Formula & Symmetry & System & Method & Computed band gap [eV] \\
\hline
orthorhombic BaCaSn(010) & Pnma & 7.9 Å film & DFT-r2SCAN & 0.3 \\